Computed values

Q: What does DFT (PBEsol) give for In_{Ge} in Ti5Ge3 [P-31m, #162] (1 in 18)?
A: The substitution energy E_sub is 2.01 eV.

Task: estimate the HSE06 hybrid DFT result for TcLaNa2N4 [C2, #5].
Answer: median of the optical transition energies 5.352 eV